(11-20) MoHfCN surface (P3m1, No. 156), slab thickness = 8.9 Å | DFT-PBE | work function: 4.01 eV
cadmium stannate (Cd2SnO4), slab model of the (010) surface, film thickness ~10 Å | DFT-PBEsol | computed smallest direct gap: 0.705 eV